* Mo₄SSe₅Te₂ (space group Pm), -1.5% strain applied along the [010] axis: LDA hole mass (harmonic mean over directions) 1.109 m_e
* TiSe₂, 2D sheet, same cell size and shape as SnSe₂: LDA (remark: without LO-TO splitting) highest zone-center phonon frequency 235 cm⁻¹